| Crystal | Space group | System | Theory | Remark | Result |
|---|---|---|---|---|---|
| ScNi$_6$P$_4$ | P$\bar{6}$m2 | - | r2SCAN | - | energy below which phonons contribute half of the electrical resistivity at 77 K 15 meV |
| C14 NbCo2 | P63/mmc | - | r2SCAN | - | square root of the c-axis mean-square displacement (MSD) of Nb at 298 K 0.085 Å; Nb RMS displacement ⊥ c at 298 K 0.084 Å; square root of the c-axis mean-square displacement (MSD) of Co at 298 K 0.070 Å; Co RMS displacement ⊥ c at 298 K 0.078 Å |
| bismuth trifluoride | P$\bar{3}$c1 | - | r2SCAN | has imaginary modes | phonon ω$_{min}$ (imaginary modes negative) -81 1/cm; maximum phonon wavenumber 448 1/cm |
| YScS$_3$ | Pnma | 600 K | r2SCAN | - | median phonon mean free path for heat conduction 3.4 nm; median group velocity of heat-carrying phonons 2.6 km s⁻¹; τ$_{median}$ of heat-conducting phonons 1.3 ps |
| molybdenum triboride | R$\bar{3}$m | - | r2SCAN | - | square root of the c-axis mean-square displacement (MSD) of Mo at 298 K 0.044 Å; Mo RMS displacement ⊥ c at 298 K 0.042 Å; square root of the c-axis mean-square displacement (MSD) of B at 298 K 0.065 Å; B RMS displacement ⊥ c at 298 K 0.055 Å |
| Ti$_2$Ta$_2$In | I4/mmm | - | PBEsol + spin-orbit coupling | - | electron–phonon coupling constant λ 0.51; relative contribution of the three lowest phonon branches to λ 33 %; T$_c$ 1.2 K; anisotropic T$_c$ 1.3 K; McMillan T$_c$ 1.4 K; critical temperature T$_c$ estimated with the Allen–Dynes equation 1.4 K |
| SrLu2O4 | Pnma | - | r2SCAN | - | optical permittivity ε$_{opt}$ 3.93; ε$_{ionic}$ 13.1; optical index n 1.98; birefringence δ 0.054; sub-bandgap reflectance 0.109; α$_{el}$ 11.5 Å³ per formula unit |
| Bi2Te2O7 | C2/m | electrons | r²SCAN + spin-orbit coupling | - | Seebeck coefficient α for a doping density of 1e+18/cm³ at 900 K -759 μV/K; Seebeck coefficient α for a doping density of 1e+19/cm³ at 900 K -561 μV/K; Seebeck coefficient α for a doping density of 1e+20/cm³ at 900 K -364 μV/K; Seebeck coefficient α for a doping density of 1e+21/cm³ at 900 K -173 μV/K |